First-principles data

Crystal & Symmetry & System & Method & Cell volume per atom [Å³/atom] \\
\hline
rhombohedral CrFeCo$_4$Ge$_2$ & R$\bar{3}$m & under biaxial strain of -2% in the (0001) plane & PET-OMat-S (machine-learned potential) & 11.5 \\
SrSn2Si2 & P-3m1 & +2.25% uniaxial strain along [0001] & GGA-PBE & 27.7 \\